HfW₂TiSi₄ [Pm], -0.5% biaxial strain parallel to (001) | SevenNet-0 (machine-learned potential) | elastic strain energy 0.267 meV atom⁻¹ | average in-plane normal stress (+ tensile, − compressive) -0.555 GPa
BaYbPBr [R3m] | HSE (remark: 4f levels left out) | computed minimum direct energy gap 2.173 eV
TlGaSeTe [R3m] | rev-vdW-DF2 | near-Fermi-level density of states (DOS, window half-width ≈ 0.2 eV) 0.131 states/eV per atom
Ti₄Al₃Ru [Im3̄m] | GGA-PBE | near-Fermi-level density of states (DOS, window half-width ≈ 0.2 eV) 1.323 states/eV per atom | maximum site-projected spin moment 0.000 μ_B
IrCo₂ [P3m1], +0.5% strain applied along the [11̄00] axis | MACE-MPA-0 (machine-learned potential) | mean atomic volume 12.4 Å3/atom
Mn₆SnBi [P6̄m2], -2% biaxial strain parallel to (112̄0) | LDA | computed bandgap energy 0.00 eV
AgBSi [P6₃/mmc], external pressure of 10 GPa | GGA-PBEsol | ΔV/V -7.303 %
AuCo₄In₃ [P6̄m2] | GGA-PBEsol | magnetization M 0.86 μ_B/atom
Na₃BaLuSe₄ [P4̄3m] | AM05 | orientationally averaged effective hole mass (harmonic average) 1.164 mₑ
MgSnO₂ [P4mm], external pressure of 2 GPa | PBE+D3(BJ) | C11 106.3 GPa | C12 90.00 GPa | C13 20.54 GPa | C33 35.33 GPa | C44 -5.32 GPa
CaCdGeP₂ [P6₃mc], -1% strain applied along the [112̄0] axis | HSE | computed bandgap energy 0.39 eV
Fe₂Pt₃Pd₃ [P4mm], +2.4% biaxial strain parallel to (001) | PET-OMat-S (machine-learned potential) | elastic strain energy 10.06 meV atom⁻¹ | average in-plane normal stress (+ tensile, − compressive) 4.333 GPa